When substitutional Sb on the Ga site in InGaZnO4 in P2/m, no. 10 (ordered-cation model, ground-state structure for each q) is calculated with HSE06 hybrid DFT (remark: not checked against measurements), the hydrostatic strain-induced shift in formation energy for charge state q = +2 at ΔV/V = -1.5%, with EF at the valence band maximum is 203 meV, the hydrostatic strain-induced shift in formation energy for charge state q = +2 at ΔV/V = +1.5%, with EF at the valence band maximum is -195 meV, the formation enthalpy change of the defect in charge state +2 with -2% equibiaxial strain in the (001) plane, Fermi energy at the valence-band edge is -96 meV, the formation enthalpy change of the defect in charge state +2 with +2% equibiaxial strain in the (001) plane, Fermi energy at the valence-band edge is 92 meV, the ΔE^f (q = +2, EF = Ev, σ ∥ [100], ε = -1%) is 7 meV and the ΔE^f (q = +2, EF = Ev, σ ∥ [100], ε = +1%) is -10 meV.

We ran scalar-relativistic r²SCAN on an isolated pair of neutral Fe and Pt atoms (lowest electronic state found, the interaction energy over the bare nuclei's repulsion) (remark: not checked against measurements; lacks spin-orbit coupling, which matters here) and found that its screening function of the repulsive pair potential at 1 Å is 0.00495, its screening function of the repulsive pair potential at 1.1 Å is 0.00329, its screening function of the repulsive pair potential at 1.2 Å is 0.00218, its screening function of the repulsive pair potential at 1.3 Å is 0.00142, its screening function of the repulsive pair potential at 1.4 Å is 0.000886 and its screening function of the repulsive pair potential at 1.5 Å is 0.000501.

We ran r²SCAN+rVV10 on TiO2 (anatase, 8 f.u. cell, 2 Zr in place of Ti) (single quasirandom configuration, fully relaxed at zero pressure) (remark: this method missed its lab check; these methods wrongly put other TiO2 phases below rutile) and found that its total energy referenced to the rutile polymorph is -7.0 meV per formula unit.

When the band of the Ge-Si stretch of SiH bonded to two Cl and Ge (mixed with the skeletal bend at SiH bonded to two Cl and Ge; one mode per cell) at the reacting site after the step SiH2Cl2(g) → SiHCl2* + H* (at the two atoms of one dimer (bare Ge and bare Ge)) on bare silicon (001) surface with a 2×1 reconstruction (2.4 nm² surface cell) is calculated with GGA-PBEsol (remark: not checked against measurements; the product may have lower forms), the IR intensity per cell with the field normal to the surface is 0.1 km/mol.

We ran r²SCAN molecular dynamics on one impact of a neutral 25 eV Cl atom on rearranged form of amorphous SiO2 with F (normally incident, aimed 0.56 Å from F at depth 1.4 Å and 0.92 Å from Si at depth 2.3 Å, substrate temperature 0 K, depths relative to the highest substrate atom, negative above it) (remark: the slab is thin for this impact; one trajectory, not a mean; a learned potential made the glass) and found that its projectile depth after 0.8 fs is -1.80 angstrom, its projectile depth after 6.2 fs is -1.17 angstrom, its projectile depth after 11.6 fs is -0.55 angstrom, its projectile depth after 17.3 fs is 0.08 angstrom, its projectile depth after 20.3 fs is 0.34 angstrom and its projectile depth after 26 fs is 0.71 angstrom.

We ran RPBE//r²SCAN+rVV10 on the etch step (*N)2(*NH)SiF + H(g) → (*N)2SiF• + *NH2 (H• breaking the Si-N back bond (to *NH), from the N side) on β-Si3N4(0001) with surface densities of 6.0 NH2/nm² and 6.0 NH/nm² (1.50 nm² supercell) (remark: not checked against measurements) and found that its energy of adsorption before the reaction step (negative if bound) is 0.11 eV.

When interstitial Fe in monoclinic HfO2 in P21/c (charge +1, spin 3/2, about Ci symmetry, nucleus: O with 1 Fe at 2.04 Å and 3 Hf at 2.12 to 2.16 Å, 2.04 Å from the atom with the most spin, mean of 2 alike) is calculated with DD-PBE0 on HSE06 geometries, the isotropic part of the ¹⁷O hyperfine tensor is -11.8 MHz, the anisotropic part b of the ¹⁷O hyperfine interaction (A∥ = a_iso + 2b) is -1.94 MHz, the ¹⁷O quadrupole coupling constant is 1.66 MHz and the N↑ − N↓ in the atom's Voronoi cell is 0.041 electrons.

When the gas-phase DI channel e⁻ + CHBrI → 2e⁻ + CHBr⁺ + I is calculated with r²SCAN-D4//ωB97X-D3(BJ) (remark: not checked against measurements), the thermodynamic threshold (T = 0 K) is 11.46 eV.